DFT results

Within DD-RSH-CAM, Ta on Ga's site in Ga7AlAs8 in F-43m (an ordered alloy, on the 4a site with 4 As neighbours at a mean 2.46 Å) is found to have a r<sub>min</sub>(Ta–As), charge state q = +2 of 2.47 Å, an off-center displacement of Ta (charge state +2) of 0.08 Å, a r<sub>min</sub>(Ta–As), charge state q = +1 of 2.49 Å, an off-center displacement of Ta (charge state +1) of 0.06 Å, a r<sub>min</sub>(Ta–As), charge state q = 0 of 2.51 Å and an off-center displacement of Ta (charge state 0) of 0.01 Å.